Relaxed structures from a DFT study of Sc on Si's site at the threading edge (a-type) dislocation in SiC (P63mc)

They can include metastable forms and reference structures, such as a clean host or a free molecule. Learned potentials proposed many of the starting structures, and made any amorphous part.

The defect in the perfect supercell (C240ScSi239, charge -1), relaxed in r2SCAN:
480
Lattice="15.3883 -15.992 0 15.3883 15.992 0 0 0 10.0766" pbc="T T T"
Si 16.927 -13.328 0.034
Si 7.695 -7.998 -0.001
Si 0.001 0 0.034
Si 3.077 0 0.034
Si 7.694 2.665 -0.001
Si 26.16 2.665 -0.001
Si 9.233 5.33 -0.001
Si 12.311 5.33 -0.001
Si 15.389 5.33 -0.001
Si 18.466 5.33 -0.001
Si 21.544 5.33 -0.001
Si 24.622 5.33 -0.001
Si 10.771 7.994 -0.001
Si 13.85 7.995 -0.001
Si 16.927 7.995 -0.001
Si 20.005 7.995 -0.001
Si 15.388 10.66 -0.001
Si 18.466 10.66 -0.001
C 13.849 -13.327 1.888
C 16.927 -13.302 1.922
C 12.31 -10.66 1.888
C 15.384 -10.651 1.883
C 18.471 -10.651 1.883
C 7.696 -7.999 1.888
C 10.772 -7.996 1.887
C 13.848 -7.99 1.887
C 16.927 -7.99 1.886
C 20.007 -7.99 1.887
C 6.159 -5.337 1.887
C 9.235 -5.332 1.887
C 12.311 -5.328 1.887
C 15.388 -5.327 1.886
C 18.466 -5.327 1.886
C 21.544 -5.328 1.887
C 24.619 -5.332 1.887
C 4.623 -2.675 1.883
C 7.699 -2.668 1.886
C 10.775 -2.665 1.887
C 13.851 -2.663 1.887
C 16.927 -2.663 1.887
C 20.004 -2.663 1.887
C 23.08 -2.665 1.887
C 26.155 -2.668 1.886
C 3.099 -0.013 1.922
C 6.167 -0.002 1.883
C 9.24 0 1.887
C 12.314 0.001 1.887
C 15.39 0.001 1.887
C 18.465 0.001 1.887
C 21.54 0.001 1.887
C 24.615 0 1.887
C 27.688 -0.002 1.883
C 30.755 -0.013 1.922
C 4.617 2.665 1.888
C 7.696 2.665 1.888
C 10.774 2.665 1.888
C 13.851 2.665 1.888
C 16.927 2.666 1.888
C 20.004 2.665 1.888
C 23.081 2.665 1.888
C 26.159 2.665 1.888
C 6.156 5.332 1.888
C 9.233 5.33 1.888
C 12.311 5.33 1.888
C 15.389 5.33 1.888
C 18.466 5.33 1.888
C 21.544 5.33 1.888
C 24.621 5.33 1.888
C 7.694 7.996 1.887
C 10.77 7.993 1.888
C 13.849 7.994 1.888
C 16.927 7.994 1.888
C 20.006 7.994 1.888
C 12.307 10.655 1.887
C 15.387 10.659 1.889
C 18.467 10.659 1.889
C 13.843 13.317 1.883
C 16.927 13.325 1.888
Si 15.39 -14.217 2.533
Si 13.853 -11.551 2.519
Si 16.927 -11.53 2.521
Si 9.235 -8.886 2.519
Si 12.312 -8.885 2.519
Si 15.387 -8.88 2.517
Si 18.468 -8.88 2.517
Si 21.542 -8.885 2.518
Si 7.697 -6.222 2.518
Si 10.773 -6.22 2.518
Si 13.849 -6.216 2.518
Si 16.927 -6.217 2.517
Si 20.005 -6.217 2.518
Si 23.081 -6.22 2.518
Si 6.159 -3.558 2.517
Si 9.235 -3.555 2.518
Si 12.312 -3.552 2.518
Si 15.389 -3.552 2.518
Si 18.466 -3.552 2.518
Si 21.543 -3.553 2.518
Si 24.619 -3.555 2.518
Si 1.539 -0.888 2.533
Si 4.634 -0.899 2.522
Si 7.699 -0.889 2.517
Si 10.775 -0.888 2.518
Si 13.851 -0.887 2.518
Si 16.927 -0.887 2.518
Si 20.004 -0.887 2.518
Si 23.08 -0.888 2.518
Si 26.156 -0.89 2.517
Si 29.221 -0.899 2.522
Si 3.077 1.776 2.533
Si 6.153 1.774 2.519
Si 9.233 1.776 2.519
Si 12.311 1.777 2.518
Si 15.389 1.778 2.518
Si 18.466 1.778 2.518
Si 21.544 1.777 2.518
Si 24.622 1.776 2.519
Si 27.702 1.774 2.519
Si 4.614 4.441 2.519
Si 7.692 4.441 2.519
Si 10.771 4.442 2.519
Si 13.849 4.442 2.519
Si 16.927 4.443 2.519
Si 20.005 4.442 2.519
Si 23.084 4.442 2.519
Si 26.162 4.441 2.519
Si 9.231 7.106 2.519
Si 12.31 7.107 2.519
Si 15.388 7.108 2.519
Si 18.466 7.108 2.519
Si 21.544 7.107 2.519
Si 10.77 9.77 2.518
Si 13.849 9.773 2.519
Si 16.927 9.774 2.519
Si 20.006 9.773 2.519
Si 12.308 12.434 2.517
Si 15.388 12.44 2.519
Si 18.467 12.44 2.519
C 15.388 -14.215 4.425
C 13.851 -11.547 4.415
C 16.927 -11.512 4.394
C 9.235 -8.887 4.413
C 12.311 -8.883 4.413
C 15.386 -8.871 4.411
C 18.469 -8.871 4.411
C 21.543 -8.883 4.413
C 7.699 -6.224 4.412
C 10.775 -6.22 4.412
C 13.849 -6.213 4.412
C 16.927 -6.212 4.411
C 20.005 -6.213 4.412
C 23.08 -6.22 4.413
C 6.166 -3.564 4.411
C 9.24 -3.557 4.412
C 12.314 -3.552 4.412
C 21.541 -3.552 4.412
C 24.615 -3.557 4.412
C 15.389 -3.55 4.412
C 18.465 -3.55 4.412
C 1.539 -0.891 4.425
C 4.649 -0.908 4.394
C 7.708 -0.893 4.411
C 10.779 -0.889 4.412
C 13.853 -0.887 4.412
C 16.927 -0.886 4.412
C 20.002 -0.887 4.412
C 23.076 -0.889 4.412
C 26.147 -0.893 4.411
C 29.205 -0.908 4.395
C 3.079 1.777 4.425
C 6.158 1.774 4.415
C 9.236 1.776 4.413
C 12.313 1.777 4.413
C 15.389 1.778 4.413
C 18.465 1.778 4.413
C 21.542 1.777 4.413
C 24.618 1.776 4.413
C 27.697 1.774 4.415
C 4.615 4.445 4.415
C 7.694 4.442 4.414
C 10.772 4.442 4.413
C 13.85 4.442 4.413
C 16.927 4.442 4.413
C 20.005 4.442 4.413
C 23.082 4.442 4.413
C 26.16 4.442 4.414
C 9.231 7.105 4.413
C 12.31 7.106 4.413
C 15.388 7.106 4.413
C 18.466 7.106 4.413
C 21.545 7.106 4.413
C 10.767 9.767 4.412
C 13.847 9.77 4.414
C 16.927 9.771 4.414
C 20.007 9.77 4.414
C 12.3 12.428 4.411
C 15.385 12.436 4.415
C 18.469 12.436 4.415
Si 13.853 -13.329 5.045
Si 16.927 -13.289 5.035
Si 12.314 -10.662 5.038
Si 15.388 -10.648 5.04
Si 18.466 -10.648 5.04
Si 7.697 -7.999 5.037
Si 10.774 -7.997 5.037
Si 13.848 -7.99 5.037
Si 16.927 -7.99 5.035
Si 20.006 -7.99 5.037
Si 6.161 -5.336 5.037
Si 9.236 -5.333 5.036
Si 12.311 -5.328 5.036
Si 15.389 -5.327 5.036
Si 18.466 -5.327 5.036
Si 21.543 -5.328 5.036
Si 24.618 -5.333 5.036
Si 4.628 -2.673 5.04
Si 7.7 -2.669 5.036
Si 10.775 -2.665 5.036
Si 13.851 -2.663 5.036
Si 16.927 -2.663 5.036
Si 20.004 -2.664 5.036
Si 23.08 -2.665 5.036
Si 26.155 -2.669 5.036
Si 3.111 -0.02 5.035
Si 6.167 -0.007 5.04
Si 9.24 -0.001 5.037
Si 12.314 0.001 5.037
Si 15.389 0.001 5.037
Si 18.465 0.001 5.037
Si 21.541 0 5.037
Si 24.615 -0.001 5.037
Si 27.688 -0.007 5.04
Si 30.744 -0.02 5.035
Si 4.613 2.663 5.045
Si 7.692 2.663 5.038
Si 10.772 2.665 5.037
Si 13.85 2.666 5.037
Si 16.927 2.666 5.037
Si 20.005 2.666 5.037
Si 23.083 2.665 5.037
Si 26.162 2.663 5.038
Si 6.152 5.33 5.038
Si 9.231 5.329 5.037
Si 12.31 5.33 5.037
Si 15.388 5.331 5.037
Si 18.466 5.331 5.037
Si 21.545 5.33 5.037
Si 24.624 5.329 5.037
Si 7.692 7.995 5.037
Si 10.769 7.993 5.037
Si 13.849 7.995 5.037
Si 16.927 7.997 5.037
Si 20.006 7.995 5.038
Si 12.306 10.656 5.037
Si 15.387 10.662 5.039
Si 18.467 10.663 5.038
Si 13.838 13.319 5.04
Si 16.927 13.33 5.045
C 13.847 -13.326 6.932
C 16.927 -13.113 6.861
C 12.307 -10.657 6.927
C 15.366 -10.617 6.928
C 18.488 -10.617 6.927
C 10.771 -7.995 6.926
C 13.841 -7.978 6.925
C 16.927 -7.982 6.924
C 20.013 -7.978 6.925
C 6.166 -5.348 6.926
C 9.237 -5.333 6.925
C 12.31 -5.324 6.925
C 15.388 -5.324 6.925
C 18.466 -5.324 6.925
C 21.545 -5.324 6.925
C 24.618 -5.334 6.925
C 4.643 -2.708 6.928
C 7.706 -2.672 6.924
C 10.777 -2.665 6.925
C 13.852 -2.663 6.925
C 16.927 -2.662 6.925
C 20.003 -2.663 6.925
C 23.078 -2.665 6.925
C 26.149 -2.672 6.924
C 3.263 -0.108 6.861
C 30.593 -0.107 6.862
C 6.205 -0.003 6.928
C 9.253 0 6.925
C 12.319 0.001 6.925
C 15.391 0.001 6.925
C 18.464 0.001 6.925
C 21.536 0.001 6.925
C 24.602 0 6.926
C 27.65 -0.003 6.928
C 4.619 2.666 6.931
C 7.7 2.666 6.927
C 10.776 2.666 6.926
C 13.852 2.665 6.926
C 16.927 2.665 6.926
C 20.003 2.665 6.926
C 23.079 2.666 6.926
C 26.154 2.666 6.927
C 6.16 5.334 6.927
C 9.235 5.33 6.926
C 12.312 5.329 6.926
C 15.389 5.329 6.926
C 18.466 5.329 6.926
C 21.543 5.329 6.926
C 24.62 5.33 6.926
C 7.695 7.997 6.926
C 10.769 7.99 6.926
C 13.849 7.991 6.926
C 16.927 7.991 6.926
C 20.006 7.991 6.926
C 23.086 7.99 6.926
C 12.3 10.644 6.926
C 15.387 10.654 6.927
C 18.468 10.654 6.927
C 13.823 13.284 6.928
C 16.927 13.323 6.932
Si 15.392 -12.401 7.548
Si 18.462 -12.401 7.548
Si 3.112 -1.794 7.548
Sc 1.539 0.888 7.549
Si 4.647 0.866 7.548
Si 29.207 0.866 7.548
Si 15.354 14.198 7.548
Si 12.313 -12.44 7.558
Si 10.771 -9.773 7.557
Si 13.84 -9.754 7.556
Si 16.927 -9.761 7.553
Si 20.015 -9.754 7.556
Si 9.234 -7.109 7.556
Si 12.307 -7.1 7.556
Si 15.387 -7.102 7.555
Si 18.468 -7.101 7.555
Si 21.547 -7.1 7.556
Si 4.628 -4.462 7.557
Si 7.698 -4.447 7.556
Si 10.772 -4.44 7.556
Si 13.849 -4.439 7.556
Si 16.927 -4.439 7.556
Si 20.005 -4.439 7.556
Si 23.082 -4.44 7.556
Si 26.157 -4.447 7.556
Si 6.165 -1.783 7.554
Si 9.238 -1.777 7.556
Si 12.313 -1.776 7.556
Si 15.389 -1.775 7.556
Si 18.465 -1.775 7.556
Si 21.541 -1.776 7.556
Si 24.616 -1.777 7.556
Si 27.69 -1.783 7.554
Si 7.716 0.887 7.557
Si 10.781 0.888 7.557
Si 13.853 0.889 7.557
Si 16.927 0.889 7.557
Si 20.002 0.889 7.557
Si 23.074 0.888 7.557
Si 26.139 0.887 7.557
Si 6.153 3.552 7.558
Si 9.234 3.553 7.557
Si 12.312 3.554 7.557
Si 15.389 3.554 7.557
Si 18.466 3.554 7.557
Si 21.543 3.554 7.557
Si 24.621 3.553 7.557
Si 7.695 6.219 7.557
Si 10.771 6.216 7.557
Si 13.85 6.218 7.557
Si 16.927 6.218 7.557
Si 20.005 6.218 7.557
Si 23.084 6.216 7.557
Si 9.232 8.882 7.556
Si 12.306 8.876 7.557
Si 15.389 8.882 7.557
Si 18.466 8.882 7.557
Si 21.548 8.876 7.557
Si 13.838 11.53 7.557
Si 16.927 11.551 7.558
C 16.927 -9.767 9.45
C 6.16 -1.78 9.45
C 12.307 -12.437 9.453
C 15.389 -12.432 9.454
C 18.466 -12.432 9.454
C 10.77 -9.772 9.452
C 13.844 -9.765 9.451
C 20.01 -9.765 9.451
C 9.233 -7.108 9.451
C 12.308 -7.103 9.451
C 15.387 -7.103 9.45
C 18.467 -7.103 9.45
C 21.546 -7.103 9.451
C 4.62 -4.452 9.451
C 7.696 -4.445 9.451
C 10.772 -4.441 9.451
C 13.849 -4.44 9.451
C 16.927 -4.439 9.451
C 20.005 -4.44 9.451
C 23.082 -4.441 9.451
C 26.158 -4.445 9.451
C 3.083 -1.78 9.454
C 9.236 -1.777 9.451
C 12.313 -1.776 9.451
C 15.389 -1.775 9.451
C 18.465 -1.775 9.451
C 21.542 -1.776 9.451
C 24.618 -1.777 9.451
C 27.694 -1.78 9.45
C 4.622 0.884 9.454
C 7.703 0.889 9.451
C 10.777 0.889 9.451
C 13.852 0.889 9.451
C 16.927 0.889 9.451
C 20.003 0.889 9.451
C 23.077 0.889 9.451
C 26.151 0.889 9.451
C 29.233 0.884 9.454
C 6.159 3.555 9.453
C 9.236 3.554 9.452
C 12.313 3.553 9.452
C 15.389 3.553 9.452
C 18.465 3.553 9.452
C 21.542 3.553 9.452
C 24.618 3.554 9.452
C 7.697 6.22 9.452
C 10.773 6.217 9.452
C 13.85 6.217 9.452
C 16.927 6.217 9.452
C 20.005 6.217 9.452
C 23.082 6.217 9.452
C 9.234 8.884 9.451
C 12.309 8.879 9.452
C 15.388 8.88 9.452
C 18.466 8.88 9.452
C 21.545 8.879 9.452
C 13.846 11.54 9.451
C 16.927 11.545 9.453
C 15.383 14.212 9.454
C 1.539 0.888 9.656
Si 13.853 -13.329 10.071
Si 12.311 -10.662 10.075
Si 15.386 -10.66 10.072
Si 18.468 -10.66 10.072
Si 10.772 -7.996 10.075
Si 13.848 -7.993 10.075
Si 16.927 -7.995 10.073
Si 20.007 -7.993 10.075
Si 6.156 -5.334 10.075
Si 9.233 -5.331 10.075
Si 12.31 -5.329 10.075
Si 15.388 -5.329 10.074
Si 18.466 -5.329 10.074
Si 21.545 -5.329 10.075
Si 24.622 -5.331 10.075
Si 4.617 -2.669 10.073
Si 7.695 -2.666 10.074
Si 10.772 -2.664 10.075
Si 13.85 -2.664 10.075
Si 16.927 -2.664 10.075
Si 20.005 -2.664 10.075
Si 23.082 -2.664 10.075
Si 26.16 -2.666 10.074
Si 6.158 0 10.072
Si 9.236 0.001 10.075
Si 12.313 0.001 10.075
Si 15.389 0.001 10.075
Si 18.465 0.001 10.075
Si 21.542 0.001 10.075
Si 24.619 0.001 10.075
Si 27.697 0 10.073
Si 4.613 2.663 10.071
Si 10.773 2.665 10.075
Si 13.85 2.666 10.075
Si 16.927 2.666 10.075
Si 20.004 2.666 10.075
Si 23.082 2.665 10.075
Si 6.155 5.33 10.075
Si 7.695 7.996 10.075
Si 12.31 10.658 10.075
Si 13.849 13.323 10.073
Si 16.927 13.33 10.071

The defect in the perfect supercell (C240ScSi239, net moment 1 μB), relaxed in r2SCAN:
480
Lattice="15.3883 -15.992 0 15.3883 15.992 0 0 0 10.0766" pbc="T T T"
Si 12.3 -10.639 0.001
Si 18.477 -10.639 0.001
Si 10.769 -7.987 -0.001
Si 20.008 -7.987 -0.001
Si 6.18 0.002 0.001
Si 9.243 0.001 -0.001
Si 21.534 0.001 -0.001
Si 24.596 0.002 0.001
Si 9.232 5.329 -0.001
Si 10.765 7.988 -0.001
Si 20.012 7.988 -0.001
Si 12.287 10.638 0.003
Si 15.388 10.642 0
Si 18.49 10.638 0.003
Si 13.796 13.269 0.017
Si 16.98 13.269 0.017
C 13.848 -13.322 1.891
C 16.929 -13.322 1.891
C 12.308 -10.653 1.889
C 15.388 -10.656 1.886
C 18.468 -10.653 1.889
C 7.696 -7.996 1.887
C 10.772 -7.991 1.888
C 13.85 -7.991 1.888
C 16.927 -7.991 1.888
C 20.005 -7.991 1.888
C 6.159 -5.332 1.887
C 9.235 -5.329 1.887
C 12.312 -5.328 1.888
C 15.388 -5.327 1.888
C 18.465 -5.328 1.888
C 21.542 -5.329 1.888
C 24.617 -5.332 1.887
C 4.622 -2.667 1.885
C 7.699 -2.665 1.887
C 10.774 -2.664 1.887
C 13.85 -2.663 1.887
C 16.926 -2.663 1.887
C 20.002 -2.664 1.887
C 23.078 -2.665 1.887
C 26.154 -2.667 1.885
C 3.084 0 1.891
C 6.164 -0.001 1.889
C 9.238 0 1.888
C 12.313 0.001 1.888
C 15.388 0.001 1.887
C 18.464 0.001 1.887
C 21.539 0 1.888
C 24.612 -0.001 1.889
C 27.693 0 1.891
C 4.62 2.668 1.888
C 7.697 2.666 1.888
C 10.773 2.665 1.887
C 13.85 2.665 1.887
C 16.927 2.665 1.887
C 20.003 2.665 1.887
C 23.08 2.666 1.888
C 26.157 2.668 1.888
C 6.156 5.333 1.888
C 9.232 5.33 1.888
C 12.31 5.329 1.887
C 15.388 5.33 1.887
C 18.466 5.329 1.887
C 21.544 5.33 1.888
C 24.621 5.333 1.888
C 7.693 7.996 1.888
C 10.769 7.993 1.887
C 13.848 7.993 1.887
C 16.929 7.993 1.887
C 20.008 7.993 1.887
C 12.304 10.655 1.888
C 15.388 10.656 1.886
C 18.473 10.655 1.888
C 13.843 13.321 1.895
C 16.933 13.321 1.895
C 15.388 15.986 2.009
Si 15.388 -14.225 2.528
Si 13.849 -11.546 2.517
Si 16.928 -11.546 2.517
Si 9.235 -8.883 2.519
Si 12.311 -8.88 2.52
Si 15.388 -8.881 2.518
Si 18.466 -8.88 2.52
Si 21.542 -8.883 2.519
Si 7.698 -6.219 2.519
Si 10.774 -6.217 2.519
Si 13.85 -6.216 2.519
Si 16.926 -6.216 2.519
Si 20.003 -6.217 2.519
Si 23.078 -6.219 2.519
Si 6.162 -3.555 2.518
Si 9.237 -3.553 2.519
Si 12.312 -3.552 2.519
Si 15.388 -3.552 2.519
Si 18.464 -3.552 2.519
Si 21.54 -3.553 2.519
Si 24.615 -3.555 2.518
Si 1.534 -0.879 2.535
Si 4.623 -0.887 2.517
Si 7.7 -0.888 2.52
Si 10.775 -0.888 2.519
Si 13.851 -0.888 2.519
Si 16.926 -0.888 2.519
Si 20.002 -0.888 2.519
Si 23.077 -0.888 2.52
Si 26.154 -0.887 2.517
Si 29.243 -0.879 2.535
Si 3.078 1.78 2.518
Si 6.157 1.778 2.519
Si 9.235 1.777 2.519
Si 12.312 1.777 2.519
Si 15.388 1.777 2.518
Si 18.465 1.777 2.519
Si 21.542 1.777 2.519
Si 24.62 1.778 2.519
Si 27.699 1.78 2.518
Si 4.616 4.445 2.519
Si 7.693 4.442 2.519
Si 10.771 4.441 2.518
Si 13.849 4.441 2.518
Si 16.928 4.441 2.518
Si 20.006 4.441 2.518
Si 23.084 4.442 2.519
Si 26.161 4.445 2.519
Si 9.229 7.105 2.519
Si 12.308 7.105 2.518
Si 15.388 7.105 2.518
Si 18.468 7.105 2.518
Si 21.547 7.105 2.519
Si 10.764 9.768 2.52
Si 13.846 9.768 2.518
Si 16.93 9.769 2.518
Si 20.012 9.768 2.52
Si 12.3 12.433 2.52
Si 15.388 12.433 2.517
Si 18.477 12.433 2.52
C 15.388 -14.205 4.437
C 13.849 -11.541 4.41
C 16.928 -11.541 4.41
C 9.235 -8.884 4.413
C 12.311 -8.879 4.414
C 15.388 -8.879 4.413
C 18.466 -8.879 4.414
C 21.542 -8.884 4.413
C 7.698 -6.22 4.413
C 10.773 -6.216 4.413
C 13.85 -6.216 4.413
C 16.927 -6.216 4.413
C 20.003 -6.216 4.413
C 23.079 -6.22 4.413
C 6.161 -3.556 4.412
C 9.237 -3.553 4.413
C 12.312 -3.552 4.413
C 15.388 -3.552 4.413
C 18.464 -3.552 4.413
C 21.54 -3.553 4.413
C 24.615 -3.556 4.412
C 1.552 -0.896 4.437
C 4.626 -0.892 4.41
C 7.7 -0.889 4.413
C 10.775 -0.888 4.413
C 13.851 -0.887 4.413
C 16.926 -0.887 4.413
C 20.002 -0.888 4.413
C 23.076 -0.889 4.413
C 26.151 -0.892 4.41
C 29.225 -0.896 4.437
C 3.079 1.777 4.414
C 6.157 1.777 4.414
C 9.234 1.777 4.413
C 12.311 1.777 4.413
C 15.388 1.778 4.413
C 18.465 1.777 4.413
C 21.542 1.777 4.413
C 24.62 1.777 4.414
C 27.698 1.777 4.414
C 4.616 4.444 4.414
C 7.693 4.442 4.413
C 10.771 4.442 4.413
C 13.849 4.442 4.413
C 16.927 4.442 4.413
C 20.005 4.442 4.413
C 23.083 4.442 4.413
C 26.16 4.444 4.414
C 9.23 7.106 4.413
C 12.309 7.106 4.413
C 15.388 7.107 4.412
C 18.468 7.106 4.413
C 21.547 7.106 4.413
C 10.766 9.769 4.413
C 13.848 9.771 4.412
C 16.929 9.771 4.412
C 20.011 9.769 4.413
C 12.3 12.43 4.41
C 15.388 12.436 4.411
C 18.477 12.43 4.41
Si 13.848 -13.316 5.036
Si 16.928 -13.316 5.036
Si 12.311 -10.656 5.037
Si 15.388 -10.656 5.036
Si 18.466 -10.657 5.037
Si 7.697 -7.997 5.037
Si 10.773 -7.993 5.037
Si 13.85 -7.992 5.037
Si 16.927 -7.992 5.037
Si 20.004 -7.993 5.037
Si 6.161 -5.332 5.037
Si 9.236 -5.33 5.037
Si 12.312 -5.329 5.037
Si 15.388 -5.328 5.037
Si 18.465 -5.328 5.037
Si 21.541 -5.329 5.037
Si 24.616 -5.332 5.037
Si 4.625 -2.666 5.035
Si 7.699 -2.665 5.037
Si 10.775 -2.664 5.037
Si 13.85 -2.664 5.037
Si 16.926 -2.664 5.037
Si 20.002 -2.664 5.037
Si 23.077 -2.665 5.037
Si 26.152 -2.666 5.035
Si 0 0 5.049
Si 3.09 -0.002 5.036
Si 6.162 0 5.036
Si 9.237 0 5.037
Si 12.313 0.001 5.037
Si 15.388 0.001 5.037
Si 18.464 0.001 5.037
Si 21.54 0 5.037
Si 24.615 0 5.036
Si 27.687 -0.002 5.036
Si 4.616 2.666 5.039
Si 7.695 2.665 5.037
Si 10.772 2.665 5.037
Si 13.85 2.665 5.037
Si 16.927 2.665 5.037
Si 20.005 2.665 5.037
Si 23.082 2.665 5.037
Si 26.161 2.666 5.039
Si 6.154 5.331 5.037
Si 9.231 5.329 5.037
Si 12.31 5.329 5.037
Si 15.388 5.329 5.036
Si 18.467 5.329 5.037
Si 21.546 5.329 5.037
Si 24.623 5.331 5.037
Si 7.691 7.995 5.037
Si 10.768 7.992 5.036
Si 13.848 7.993 5.036
Si 16.929 7.993 5.036
Si 20.009 7.992 5.036
Si 12.304 10.655 5.034
Si 15.388 10.659 5.034
Si 18.472 10.655 5.034
Si 13.837 13.32 5.025
Si 16.94 13.319 5.026
C 13.845 -13.308 6.915
C 16.932 -13.309 6.915
C 12.308 -10.653 6.925
C 15.388 -10.655 6.925
C 18.469 -10.653 6.925
C 7.696 -7.996 6.926
C 10.771 -7.991 6.925
C 13.85 -7.991 6.926
C 16.927 -7.991 6.926
C 20.005 -7.991 6.925
C 6.159 -5.332 6.925
C 9.235 -5.329 6.925
C 12.312 -5.328 6.926
C 15.388 -5.328 6.926
C 18.465 -5.328 6.926
C 21.542 -5.329 6.925
C 24.617 -5.333 6.925
C 4.623 -2.669 6.925
C 7.699 -2.666 6.925
C 10.774 -2.664 6.926
C 13.85 -2.664 6.926
C 16.926 -2.664 6.926
C 20.002 -2.664 6.926
C 23.078 -2.666 6.925
C 26.153 -2.669 6.925
C 3.098 -0.005 6.916
C 6.165 0 6.924
C 9.239 0 6.925
C 12.313 0.001 6.925
C 15.388 0.001 6.925
C 18.464 0.001 6.925
C 21.538 0 6.925
C 24.612 0 6.924
C 27.679 -0.005 6.916
C 4.619 2.667 6.929
C 7.696 2.666 6.926
C 10.773 2.665 6.926
C 13.85 2.665 6.925
C 16.927 2.665 6.925
C 20.004 2.665 6.926
C 23.08 2.666 6.926
C 26.158 2.667 6.929
C 6.156 5.333 6.926
C 9.232 5.33 6.925
C 12.31 5.329 6.925
C 15.388 5.329 6.925
C 18.467 5.329 6.925
C 21.544 5.33 6.925
C 24.621 5.333 6.926
C 7.693 7.996 6.926
C 10.768 7.992 6.925
C 13.848 7.992 6.925
C 16.929 7.992 6.925
C 20.009 7.992 6.925
C 12.303 10.652 6.922
C 15.388 10.655 6.925
C 18.474 10.652 6.922
C 13.829 13.305 6.908
C 16.948 13.305 6.908
C 15.388 15.988 6.989
Si 3.087 -1.776 7.55
Si 27.69 -1.776 7.55
Si 15.388 14.154 7.5
Si 12.306 -12.427 7.563
Si 15.388 -12.434 7.556
Si 18.471 -12.427 7.563
Si 10.77 -9.767 7.557
Si 13.849 -9.768 7.557
Si 16.928 -9.768 7.557
Si 20.007 -9.767 7.557
Si 9.234 -7.105 7.557
Si 12.311 -7.104 7.557
Si 15.388 -7.104 7.557
Si 18.466 -7.104 7.557
Si 21.543 -7.105 7.557
Si 4.622 -4.445 7.555
Si 7.698 -4.442 7.556
Si 10.774 -4.441 7.557
Si 13.85 -4.44 7.557
Si 16.927 -4.44 7.557
Si 20.003 -4.441 7.557
Si 23.079 -4.442 7.556
Si 26.154 -4.445 7.555
Si 6.162 -1.776 7.556
Si 9.237 -1.776 7.557
Si 12.313 -1.776 7.557
Si 15.388 -1.776 7.557
Si 18.464 -1.776 7.557
Si 21.54 -1.776 7.557
Si 24.614 -1.776 7.556
Si 1.589 0.918 7.555
Si 4.63 0.89 7.561
Si 7.702 0.889 7.557
Si 10.775 0.889 7.557
Si 13.851 0.888 7.557
Si 16.926 0.889 7.557
Si 20.001 0.889 7.557
Si 23.075 0.889 7.557
Si 26.146 0.89 7.561
Si 29.187 0.918 7.555
Si 6.158 3.556 7.558
Si 9.234 3.553 7.557
Si 12.311 3.552 7.556
Si 15.388 3.552 7.556
Si 18.466 3.552 7.556
Si 21.543 3.553 7.557
Si 24.619 3.556 7.558
Si 7.694 6.219 7.557
Si 10.77 6.216 7.556
Si 13.849 6.215 7.556
Si 16.928 6.215 7.556
Si 20.007 6.216 7.556
Si 23.083 6.219 7.557
Si 9.23 8.883 7.556
Si 12.306 8.876 7.554
Si 15.388 8.877 7.555
Si 18.471 8.876 7.554
Si 21.547 8.883 7.556
Si 13.841 11.533 7.551
Si 16.936 11.533 7.551
C 15.388 13.859 9.346
C 3.083 -1.775 9.449
C 27.694 -1.775 9.449
C 1.727 1.004 9.387
C 29.05 1.003 9.387
C 12.305 8.87 9.449
C 15.388 8.872 9.45
C 18.472 8.87 9.449
C 13.83 11.502 9.447
C 16.946 11.502 9.447
C 12.288 -12.397 9.456
C 15.388 -12.432 9.45
C 18.489 -12.397 9.456
C 10.762 -9.757 9.451
C 13.848 -9.764 9.452
C 16.929 -9.764 9.452
C 20.014 -9.757 9.451
C 9.231 -7.102 9.451
C 12.31 -7.103 9.452
C 15.388 -7.102 9.451
C 18.467 -7.103 9.452
C 21.546 -7.102 9.451
C 4.623 -4.445 9.451
C 7.698 -4.441 9.451
C 10.773 -4.44 9.451
C 13.85 -4.439 9.451
C 16.927 -4.439 9.451
C 20.003 -4.44 9.451
C 23.079 -4.441 9.451
C 26.154 -4.445 9.451
C 6.164 -1.777 9.451
C 9.237 -1.776 9.451
C 12.313 -1.775 9.451
C 15.388 -1.775 9.451
C 18.464 -1.775 9.451
C 21.539 -1.776 9.451
C 24.613 -1.777 9.451
C 4.663 0.89 9.455
C 7.712 0.89 9.451
C 10.779 0.889 9.451
C 13.851 0.889 9.451
C 16.925 0.889 9.451
C 19.998 0.889 9.451
C 23.064 0.89 9.451
C 26.114 0.89 9.455
C 6.164 3.559 9.452
C 9.237 3.554 9.451
C 12.312 3.553 9.451
C 15.388 3.553 9.451
C 18.465 3.553 9.451
C 21.54 3.554 9.451
C 24.613 3.559 9.452
C 7.697 6.221 9.451
C 10.771 6.215 9.451
C 13.849 6.214 9.45
C 16.928 6.214 9.451
C 20.006 6.215 9.451
C 23.08 6.221 9.451
C 9.232 8.884 9.451
C 21.545 8.884 9.451
Sc 15.389 15.931 9.935
Si 13.823 -13.297 10.073
Si 16.954 -13.297 10.073
Si 15.388 -10.655 10.074
Si 7.696 -7.995 10.075
Si 13.85 -7.991 10.075
Si 16.927 -7.991 10.075
Si 6.163 -5.332 10.075
Si 9.235 -5.328 10.075
Si 12.312 -5.328 10.075
Si 15.388 -5.327 10.075
Si 18.465 -5.328 10.075
Si 21.541 -5.328 10.075
Si 24.614 -5.332 10.075
Si 4.628 -2.666 10.075
Si 7.7 -2.665 10.075
Si 10.775 -2.664 10.075
Si 13.851 -2.664 10.075
Si 16.926 -2.664 10.075
Si 20.002 -2.664 10.075
Si 23.076 -2.665 10.075
Si 26.148 -2.666 10.075
Si 3.115 0.022 10.075
Si 12.314 0.001 10.075
Si 15.388 0.001 10.075
Si 18.462 0.001 10.075
Si 27.662 0.022 10.075
Si 4.624 2.674 10.075
Si 7.699 2.667 10.075
Si 10.774 2.665 10.075
Si 13.85 2.664 10.075
Si 16.927 2.664 10.075
Si 20.003 2.665 10.075
Si 23.078 2.667 10.075
Si 26.152 2.674 10.075
Si 6.158 5.335 10.075
Si 12.31 5.327 10.075
Si 15.388 5.327 10.075
Si 18.467 5.327 10.075
Si 21.545 5.329 10.075
Si 24.619 5.335 10.075
Si 7.692 7.997 10.075
Si 13.847 7.988 10.075
Si 16.93 7.988 10.075
